Computed values

Crystal	Case	Theory	Remark	Excess stress per surface in the direction of the 5.24 Å cell edge (positive values tensile) [N/m]	Half the slab's total excess 2D stress perpendicular to the 5.24 Å lattice vector (tensile positive) [N/m]	Absolute off-diagonal in-plane component of the excess stress tensor per face, with one axis along the 5.24 Å cell edge [N/m]
substrate-free Hf0.5Zr0.5O2 film 3 cation layers thick, cut parallel to the (201) plane of the antipolar Pbca crystal	10.0 x 5.2 x 5.1 Å reference cell for hkl, interleaved Hf and Zr planes, uncovered surfaces	r²SCAN+rVV10	not checked against measurements; the film left that phase as it relaxed, and what it became depends on the search	-1.25	6.33	0.59